Relaxed structures from a DFT study of SiH2Cl2 adsorbed on Si-terminated PtSi(011) (axes b < a < c) precovered with 17.7 Pt per nm²

They can include metastable forms and reference structures, such as a clean host or a free molecule. Learned potentials proposed many of the starting structures, and made any amorphous part.

A slab (Cl2H2Pt76Si49), relaxed in rev-vdW-DF2 with the first 48 atoms held:
129
Lattice="13.2958 0 0 -5.9615 11.8844 0 0 0 27.5" pbc="T T F"
Si 6.135 1.099 6
Si 12.101 1.52 6
Si 1.321 4.07 6
Si 7.286 4.491 6
Si -3.494 7.041 6
Si 2.472 7.462 6
Si 4.988 10.012 6
Si -2.342 10.433 6
Pt 3.877 0.831 6.859
Pt 8.06 2.352 6.859
Pt -0.938 3.802 6.859
Pt 3.245 5.323 6.859
Pt 7.544 6.773 6.859
Pt -1.569 8.294 6.859
Pt 2.729 9.744 6.859
Pt 6.912 11.265 6.859
Pt 10.164 0.376 7.21
Pt 1.167 1.826 7.21
Pt 5.35 3.347 7.21
Pt 9.648 4.797 7.21
Pt 0.535 6.318 7.21
Pt 4.834 7.768 7.21
Pt -4.279 9.289 7.21
Pt 0.019 10.739 7.21
Si 7.906 0.108 8.069
Si 10.422 2.658 8.069
Si 3.091 3.079 8.069
Si 5.607 5.629 8.069
Si -1.723 6.051 8.069
Si 0.793 8.601 8.069
Si 6.758 9.022 8.069
Si -4.021 11.572 8.069
Si 4.608 0.151 9.099
Si 7.124 2.701 9.099
Si -0.206 3.122 9.099
Si 2.31 5.672 9.099
Si 8.275 6.093 9.099
Si -2.505 8.643 9.099
Si 3.461 9.065 9.099
Si 5.977 11.615 9.099
Pt 0.567 0.984 9.958
Pt 4.866 2.433 9.958
Pt 9.049 3.955 9.958
Pt 0.051 5.405 9.958
Pt 4.234 6.926 9.958
Pt 8.533 8.376 9.958
Pt -0.58 9.897 9.958
Pt 3.719 11.347 9.958
Pt 2.162 3.431 10.226
Pt 1.521 7.897 10.239
Pt 5.831 9.369 10.228
Pt 6.94 0.46 10.258
Pt 11.149 1.954 10.252
Pt 6.349 4.944 10.306
Pt -2.687 6.401 10.256
Pt -3.285 10.885 10.307
Si 8.878 1.695 11.131
Si -1.943 4.263 11.095
Si -0.761 7.646 11.125
Si 1.72 10.204 11.078
Si 2.927 1.273 11.178
Si 4.115 4.625 11.186
Si 6.595 7.214 11.194
Si 7.781 10.564 11.203
Si 0.797 4.659 12.212
Si 4.452 10.604 12.209
Si -0.442 1.242 12.303
Si 5.509 1.664 12.254
Si 8.018 4.268 12.282
Si 3.231 7.173 12.303
Si 9.167 7.618 12.268
Si -1.618 10.195 12.284
Pt 1.543 2.449 12.776
Pt 5.208 8.399 12.784
Pt 10.451 1.054 12.927
Pt 0.824 7.004 12.881
Pt 10.035 5.435 12.987
Pt 0.409 11.37 12.989
Pt 5.69 3.933 13.13
Pt 2.478 9.43 13.141
Pt -1.176 3.5 13.17
Pt 3.078 4.998 13.246
Pt -3.959 9.893 13.153
Pt 6.709 10.96 13.243
Pt 3.618 0.488 13.35
Pt 7.813 2.005 13.256
Pt -1.819 7.941 13.263
Pt 7.269 6.437 13.38
Si 9.791 3.27 14.208
Si 0.168 9.197 14.207
Si -0.952 5.782 14.285
Si 2.679 11.722 14.272
Si 4.391 2.437 14.672
Si 8.049 8.396 14.678
Pt 0.07 1.463 14.88
Si 5.372 5.654 14.889
Pt 3.713 7.435 14.886
Si -4.147 11.644 14.946
Pt 2.23 3.259 15.298
Pt 1.527 5.863 15.347
Pt 5.886 9.213 15.319
Pt 5.214 11.805 15.424
Pt 6.435 1.825 15.809
Pt -3.197 7.774 15.799
Pt -0.293 4.064 15.898
Pt 10.507 5.132 15.937
Pt 3.366 10.024 15.852
Pt 0.873 11.067 15.946
Pt 4.399 0.11 16.123
Pt 10.986 2.419 16.052
Pt 8.077 6.051 16.129
Pt 1.364 8.358 16.059
Pt 8.542 3.41 16.218
Pt -1.081 9.346 16.22
Pt 8.892 0.791 16.408
Pt -0.736 6.736 16.425
Pt 3.697 5.215 16.623
Pt 7.392 11.13 16.604
Pt 6.175 4.323 16.684
Pt -3.44 10.247 16.736
Pt 2.013 1.058 16.928
Pt 5.688 7.002 16.855
Pt 4.168 2.632 17.052
Pt 7.828 8.565 17.065
H 0.028 3.787 17.934
Si 0.658 3.769 19.313
Cl 2.155 5.179 19.379
Cl 1.458 1.874 19.609
H -0.287 4.031 20.425

A slab (Cl2H2Pt76Si49), relaxed in rev-vdW-DF2 with the first 48 atoms held:
129
Lattice="13.2958 0 0 -5.9615 11.8844 0 0 0 27.5" pbc="T T F"
Si 6.135 1.099 6
Si 12.101 1.52 6
Si 1.321 4.07 6
Si 7.286 4.491 6
Si -3.494 7.041 6
Si 2.472 7.462 6
Si 4.988 10.012 6
Si -2.342 10.433 6
Pt 3.877 0.831 6.859
Pt 8.06 2.352 6.859
Pt -0.938 3.802 6.859
Pt 3.245 5.323 6.859
Pt 7.544 6.773 6.859
Pt -1.569 8.294 6.859
Pt 2.729 9.744 6.859
Pt 6.912 11.265 6.859
Pt 10.164 0.376 7.21
Pt 1.167 1.826 7.21
Pt 5.35 3.347 7.21
Pt 9.648 4.797 7.21
Pt 0.535 6.318 7.21
Pt 4.834 7.768 7.21
Pt -4.279 9.289 7.21
Pt 0.019 10.739 7.21
Si 7.906 0.108 8.069
Si 10.422 2.658 8.069
Si 3.091 3.079 8.069
Si 5.607 5.629 8.069
Si -1.723 6.051 8.069
Si 0.793 8.601 8.069
Si 6.758 9.022 8.069
Si -4.021 11.572 8.069
Si 4.608 0.151 9.099
Si 7.124 2.701 9.099
Si -0.206 3.122 9.099
Si 2.31 5.672 9.099
Si 8.275 6.093 9.099
Si -2.505 8.643 9.099
Si 3.461 9.065 9.099
Si 5.977 11.615 9.099
Pt 0.567 0.984 9.958
Pt 4.866 2.433 9.958
Pt 9.049 3.955 9.958
Pt 0.051 5.405 9.958
Pt 4.234 6.926 9.958
Pt 8.533 8.376 9.958
Pt -0.58 9.897 9.958
Pt 3.719 11.347 9.958
Pt 11.152 1.954 10.235
Pt 2.162 3.428 10.24
Pt 1.529 7.898 10.24
Pt 5.831 9.373 10.239
Pt 6.941 0.461 10.255
Pt 6.342 4.946 10.305
Pt -2.687 6.395 10.257
Pt -3.283 10.886 10.289
Si 8.871 1.704 11.121
Si -1.941 4.256 11.087
Si -0.743 7.63 11.117
Si 1.729 10.208 11.082
Si 2.918 1.277 11.182
Si 4.11 4.627 11.21
Si 6.578 7.219 11.193
Si 7.778 10.569 11.187
Si 0.802 4.66 12.214
Si 9.17 7.57 12.243
Si 4.476 10.611 12.219
Si -0.42 1.235 12.32
Si 5.508 1.676 12.262
Si 8.007 4.263 12.284
Si 3.26 7.187 12.322
Si -1.582 10.195 12.269
Pt 1.556 2.462 12.816
Pt 5.232 8.426 12.824
Pt 10.47 1.066 12.878
Pt 0.844 7.004 12.901
Pt 10.041 5.418 12.987
Pt 0.421 11.382 12.989
Pt 5.671 3.937 13.139
Pt 2.495 9.441 13.146
Pt -3.908 9.84 13.07
Pt -1.168 3.493 13.151
Pt -1.805 7.929 13.241
Pt 3.616 0.482 13.342
Pt 7.815 2.004 13.254
Pt 3.059 5.013 13.272
Pt 6.81 10.947 13.293
Pt 7.266 6.431 13.364
Si 9.806 3.251 14.199
Si 0.182 9.203 14.178
Si -0.955 5.797 14.275
Si 2.718 11.753 14.292
Si 4.38 2.423 14.719
Si 8.021 8.394 14.663
Si -4.293 11.63 14.71
Pt 0.106 1.501 14.944
Si 5.378 5.696 14.882
Pt 3.717 7.466 14.905
Pt 5.205 11.852 15.349
Pt 2.282 3.285 15.396
Pt 1.546 5.9 15.411
Pt 5.902 9.287 15.392
Pt 6.437 1.869 15.808
Pt -0.276 4.102 15.84
Pt -3.206 7.805 15.765
Pt 10.52 5.163 15.932
Pt 3.366 10.054 15.865
Pt 0.874 11.119 15.931
Pt 4.369 0.184 16.08
Pt 11.006 2.458 16.062
Pt 8.085 6.088 16.115
Pt 1.341 8.415 16.061
Pt -1.127 9.431 16.13
Pt 8.549 3.446 16.201
Pt 8.901 0.831 16.435
Pt -0.746 6.793 16.396
Pt -3.529 10.359 16.506
Pt 6.181 4.363 16.663
Pt 3.726 5.285 16.652
Pt 7.287 11.211 16.799
Pt 5.706 7.049 16.861
Pt 1.972 1.141 17.144
Pt 7.849 8.606 17.07
Pt 4.188 2.683 17.22
H 0.474 0.565 17.88
Si 2.481 2.437 19.027
Cl 1.584 4.303 19.23
Cl 4.525 2.655 19.779
H 1.942 1.626 20.156

A slab (Cl2H2Pt76Si49), relaxed in rev-vdW-DF2 with the first 48 atoms held:
129
Lattice="13.2958 0 0 -5.9615 11.8844 0 0 0 27.5" pbc="T T F"
Si 6.135 1.099 6
Si 12.101 1.52 6
Si 1.321 4.07 6
Si 7.286 4.491 6
Si -3.494 7.041 6
Si 2.472 7.462 6
Si 4.988 10.012 6
Si -2.342 10.433 6
Pt 3.877 0.831 6.859
Pt 8.06 2.352 6.859
Pt -0.938 3.802 6.859
Pt 3.245 5.323 6.859
Pt 7.544 6.773 6.859
Pt -1.569 8.294 6.859
Pt 2.729 9.744 6.859
Pt 6.912 11.265 6.859
Pt 10.164 0.376 7.21
Pt 1.167 1.826 7.21
Pt 5.35 3.347 7.21
Pt 9.648 4.797 7.21
Pt 0.535 6.318 7.21
Pt 4.834 7.768 7.21
Pt -4.279 9.289 7.21
Pt 0.019 10.739 7.21
Si 7.906 0.108 8.069
Si 10.422 2.658 8.069
Si 3.091 3.079 8.069
Si 5.607 5.629 8.069
Si -1.723 6.051 8.069
Si 0.793 8.601 8.069
Si 6.758 9.022 8.069
Si -4.021 11.572 8.069
Si 4.608 0.151 9.099
Si 7.124 2.701 9.099
Si -0.206 3.122 9.099
Si 2.31 5.672 9.099
Si 8.275 6.093 9.099
Si -2.505 8.643 9.099
Si 3.461 9.065 9.099
Si 5.977 11.615 9.099
Pt 0.567 0.984 9.958
Pt 4.866 2.433 9.958
Pt 9.049 3.955 9.958
Pt 0.051 5.405 9.958
Pt 4.234 6.926 9.958
Pt 8.533 8.376 9.958
Pt -0.58 9.897 9.958
Pt 3.719 11.347 9.958
Pt 2.161 3.429 10.227
Pt 1.522 7.899 10.236
Pt 5.831 9.368 10.228
Pt 6.941 0.46 10.259
Pt 11.149 1.955 10.251
Pt 6.351 4.943 10.303
Pt -2.689 6.401 10.257
Pt -3.283 10.886 10.307
Si 8.878 1.695 11.132
Si -1.942 4.265 11.093
Si -0.766 7.649 11.123
Si 1.722 10.204 11.08
Si 2.928 1.272 11.184
Si 4.118 4.623 11.183
Si 6.595 7.212 11.193
Si 7.779 10.566 11.196
Si 0.803 4.665 12.217
Si 4.455 10.602 12.209
Si -0.441 1.247 12.299
Si 5.508 1.659 12.255
Si 8.027 4.263 12.286
Si 3.224 7.169 12.306
Si 9.165 7.604 12.264
Si -1.619 10.2 12.284
Pt 1.544 2.451 12.781
Pt 5.203 8.393 12.781
Pt 10.455 1.053 12.922
Pt 0.819 7.015 12.867
Pt 10.042 5.43 12.996
Pt 0.407 11.37 12.989
Pt 5.7 3.924 13.128
Pt 2.481 9.436 13.145
Pt -3.958 9.88 13.14
Pt -1.171 3.502 13.16
Pt 3.095 4.99 13.249
Pt 6.716 10.961 13.241
Pt 7.82 2.001 13.261
Pt -1.824 7.945 13.264
Pt 3.609 0.487 13.363
Pt 7.267 6.428 13.378
Si 9.807 3.265 14.216
Si 0.167 9.197 14.204
Si -0.955 5.813 14.318
Si 2.687 11.725 14.284
Si 4.39 2.436 14.672
Si 8.055 8.378 14.68
Pt 0.056 1.475 14.882
Si 5.359 5.657 14.88
Pt 3.713 7.432 14.886
Si -4.204 11.612 14.909
Pt 2.232 3.268 15.303
Pt 1.522 5.858 15.31
Pt 5.892 9.214 15.308
Pt 5.209 11.804 15.417
Pt 6.438 1.824 15.795
Pt -3.188 7.766 15.804
Pt -0.297 4.065 15.87
Pt 3.37 10.017 15.86
Pt 0.878 11.064 15.945
Pt 10.509 5.124 15.96
Pt 1.367 8.352 16.048
Pt 4.409 0.108 16.131
Pt 10.989 2.419 16.07
Pt 8.077 6.051 16.131
Pt 8.539 3.409 16.216
Pt -1.079 9.341 16.214
Pt 8.893 0.788 16.425
Pt -0.724 6.715 16.472
Pt 7.388 11.143 16.615
Pt 6.161 4.325 16.662
Pt 3.674 5.23 16.672
Pt -3.443 10.255 16.708
Pt 2.021 1.067 16.872
Pt 5.688 7.005 16.851
Pt 4.165 2.627 17.055
Pt 7.83 8.569 17.059
H 2.487 5.447 18.3
Cl 0.564 3.351 19.057
Si 1.508 5.146 19.429
Cl 0.111 6.661 19.509
H 2.173 5.056 20.751

A slab (Cl2H2Pt76Si49), relaxed in rev-vdW-DF2 with the first 48 atoms held:
129
Lattice="13.2958 0 0 -5.9615 11.8844 0 0 0 27.5" pbc="T T F"
Si 6.135 1.099 6
Si 12.101 1.52 6
Si 1.321 4.07 6
Si 7.286 4.491 6
Si -3.494 7.041 6
Si 2.472 7.462 6
Si 4.988 10.012 6
Si -2.342 10.433 6
Pt 3.877 0.831 6.859
Pt 8.06 2.352 6.859
Pt -0.938 3.802 6.859
Pt 3.245 5.323 6.859
Pt 7.544 6.773 6.859
Pt -1.569 8.294 6.859
Pt 2.729 9.744 6.859
Pt 6.912 11.265 6.859
Pt 10.164 0.376 7.21
Pt 1.167 1.826 7.21
Pt 5.35 3.347 7.21
Pt 9.648 4.797 7.21
Pt 0.535 6.318 7.21
Pt 4.834 7.768 7.21
Pt -4.279 9.289 7.21
Pt 0.019 10.739 7.21
Si 7.906 0.108 8.069
Si 10.422 2.658 8.069
Si 3.091 3.079 8.069
Si 5.607 5.629 8.069
Si -1.723 6.051 8.069
Si 0.793 8.601 8.069
Si 6.758 9.022 8.069
Si -4.021 11.572 8.069
Si 4.608 0.151 9.099
Si 7.124 2.701 9.099
Si -0.206 3.122 9.099
Si 2.31 5.672 9.099
Si 8.275 6.093 9.099
Si -2.505 8.643 9.099
Si 3.461 9.065 9.099
Si 5.977 11.615 9.099
Pt 0.567 0.984 9.958
Pt 4.866 2.433 9.958
Pt 9.049 3.955 9.958
Pt 0.051 5.405 9.958
Pt 4.234 6.926 9.958
Pt 8.533 8.376 9.958
Pt -0.58 9.897 9.958
Pt 3.719 11.347 9.958
Pt 11.149 1.954 10.243
Pt 2.164 3.426 10.228
Pt 5.83 9.372 10.227
Pt 6.941 0.462 10.258
Pt 6.345 4.944 10.31
Pt -2.689 6.403 10.258
Pt 1.521 7.895 10.251
Pt -3.281 10.886 10.306
Si 8.87 1.703 11.128
Si -1.948 4.263 11.08
Si -0.75 7.636 11.13
Si 1.72 10.207 11.082
Si 2.928 1.272 11.191
Si 4.113 4.623 11.199
Si 6.596 7.216 11.183
Si 7.782 10.567 11.19
Si 0.785 4.658 12.208
Si 4.461 10.599 12.209
Si -0.437 1.236 12.302
Si 5.504 1.673 12.264
Si 8.012 4.26 12.284
Si 3.234 7.186 12.3
Si 9.173 7.608 12.262
Si -1.611 10.209 12.282
Pt 1.545 2.456 12.785
Pt 5.219 8.397 12.781
Pt 10.448 1.054 12.895
Pt 0.821 6.987 12.927
Pt 10.04 5.43 12.993
Pt 0.411 11.377 12.994
Pt -1.19 3.482 13.142
Pt 5.671 3.946 13.15
Pt 2.482 9.427 13.143
Pt -3.943 9.874 13.131
Pt 3.047 5.022 13.24
Pt 6.741 10.951 13.247
Pt 7.809 2.007 13.263
Pt -1.813 7.949 13.253
Pt 3.61 0.492 13.374
Pt 7.287 6.433 13.358
Si 9.8 3.259 14.21
Si 0.172 9.206 14.206
Si -0.988 5.784 14.275
Si 2.7 11.73 14.277
Si 4.396 2.441 14.684
Si 8.068 8.377 14.707
Pt 0.058 1.503 14.891
Si 5.46 5.685 14.927
Pt 3.744 7.423 14.879
Si -4.248 11.617 14.874
Pt 2.236 3.282 15.318
Pt 5.909 9.222 15.315
Pt 1.563 5.873 15.427
Pt 5.215 11.816 15.37
Pt 6.45 1.839 15.822
Pt -0.285 4.093 15.847
Pt -3.17 7.772 15.806
Pt 3.384 10.026 15.842
Pt 10.518 5.133 15.957
Pt 0.894 11.079 15.952
Pt 4.427 0.12 16.128
Pt 11.007 2.429 16.061
Pt 8.084 6.061 16.126
Pt 1.378 8.375 16.055
Pt 8.56 3.416 16.224
Pt -1.07 9.361 16.216
Pt 8.908 0.799 16.419
Pt -0.718 6.742 16.411
Pt 3.737 5.202 16.612
Pt 7.379 11.179 16.646
Pt 6.2 4.322 16.731
Pt -3.443 10.277 16.653
Pt 2.04 1.07 16.855
Pt 5.691 7.017 16.893
Pt 4.176 2.635 17.067
Pt 7.846 8.581 17.085
H 6.221 11.089 18.507
Cl 4.398 8.828 19.024
Si 5.947 10.072 19.587
Cl 7.656 8.916 19.846
H 5.608 10.651 20.91

A slab (Cl2H2Pt76Si49), relaxed in rev-vdW-DF2 with the first 48 atoms held:
129
Lattice="13.2958 0 0 -5.9615 11.8844 0 0 0 27.5" pbc="T T F"
Si 6.135 1.099 6
Si 12.101 1.52 6
Si 1.321 4.07 6
Si 7.286 4.491 6
Si -3.494 7.041 6
Si 2.472 7.462 6
Si 4.988 10.012 6
Si -2.342 10.433 6
Pt 3.877 0.831 6.859
Pt 8.06 2.352 6.859
Pt -0.938 3.802 6.859
Pt 3.245 5.323 6.859
Pt 7.544 6.773 6.859
Pt -1.569 8.294 6.859
Pt 2.729 9.744 6.859
Pt 6.912 11.265 6.859
Pt 10.164 0.376 7.21
Pt 1.167 1.826 7.21
Pt 5.35 3.347 7.21
Pt 9.648 4.797 7.21
Pt 0.535 6.318 7.21
Pt 4.834 7.768 7.21
Pt -4.279 9.289 7.21
Pt 0.019 10.739 7.21
Si 7.906 0.108 8.069
Si 10.422 2.658 8.069
Si 3.091 3.079 8.069
Si 5.607 5.629 8.069
Si -1.723 6.051 8.069
Si 0.793 8.601 8.069
Si 6.758 9.022 8.069
Si -4.021 11.572 8.069
Si 4.608 0.151 9.099
Si 7.124 2.701 9.099
Si -0.206 3.122 9.099
Si 2.31 5.672 9.099
Si 8.275 6.093 9.099
Si -2.505 8.643 9.099
Si 3.461 9.065 9.099
Si 5.977 11.615 9.099
Pt 0.567 0.984 9.958
Pt 4.866 2.433 9.958
Pt 9.049 3.955 9.958
Pt 0.051 5.405 9.958
Pt 4.234 6.926 9.958
Pt 8.533 8.376 9.958
Pt -0.58 9.897 9.958
Pt 3.719 11.347 9.958
Pt 2.163 3.43 10.227
Pt 1.52 7.896 10.244
Pt 5.831 9.369 10.228
Pt 6.94 0.461 10.258
Pt 11.149 1.952 10.251
Pt 6.348 4.944 10.307
Pt -2.688 6.404 10.258
Pt -3.283 10.887 10.31
Si 8.879 1.694 11.13
Si -1.948 4.265 11.082
Si -0.758 7.644 11.129
Si 1.719 10.206 11.079
Si 2.929 1.274 11.183
Si 4.115 4.624 11.191
Si 6.596 7.214 11.191
Si 7.781 10.566 11.2
Si 0.793 4.657 12.209
Si 4.452 10.599 12.208
Si -0.432 1.243 12.301
Si 5.506 1.667 12.262
Si 8.018 4.267 12.282
Si 3.231 7.178 12.302
Si 9.172 7.617 12.264
Si -1.616 10.203 12.283
Pt 1.553 2.455 12.781
Pt 5.213 8.398 12.785
Pt 10.45 1.043 12.928
Pt 0.819 6.994 12.898
Pt 10.04 5.435 12.994
Pt 0.412 11.373 12.993
Pt -1.185 3.482 13.141
Pt 5.685 3.933 13.132
Pt 2.477 9.423 13.141
Pt 3.072 5.01 13.247
Pt -3.957 9.89 13.152
Pt 6.713 10.964 13.24
Pt 7.816 2.007 13.253
Pt -1.819 7.951 13.263
Pt 3.621 0.492 13.357
Pt 7.28 6.435 13.375
Si 9.8 3.264 14.205
Si 0.171 9.202 14.21
Si -0.969 5.787 14.275
Si 2.679 11.725 14.273
Si 4.403 2.435 14.708
Si 8.066 8.385 14.685
Pt 0.081 1.477 14.879
Si 5.387 5.675 14.876
Pt 3.727 7.443 14.891
Si -4.159 11.629 14.934
Pt 2.244 3.278 15.316
Pt 5.905 9.222 15.319
Pt 1.55 5.872 15.375
Pt 5.233 11.814 15.428
Pt 6.459 1.829 15.808
Pt -0.282 4.083 15.838
Pt -3.178 7.78 15.826
Pt 3.383 10.034 15.845
Pt 10.524 5.135 15.952
Pt 0.889 11.075 15.957
Pt 4.416 0.118 16.126
Pt 11.009 2.432 16.052
Pt 8.095 6.061 16.129
Pt 1.379 8.371 16.06
Pt 8.56 3.417 16.217
Pt -1.067 9.357 16.225
Pt 8.912 0.798 16.409
Pt -0.72 6.74 16.416
Pt 3.716 5.234 16.642
Pt 7.407 11.142 16.611
Pt 6.189 4.333 16.657
Pt -3.427 10.262 16.737
Pt 2.024 1.074 16.901
Pt 5.708 7.011 16.857
Pt 4.18 2.639 17.087
Pt 7.844 8.575 17.069
H 2.507 5.096 18.535
Cl 0.736 2.79 19.02
Si 2.257 4.066 19.602
Cl 3.99 2.946 19.851
H 1.898 4.618 20.93
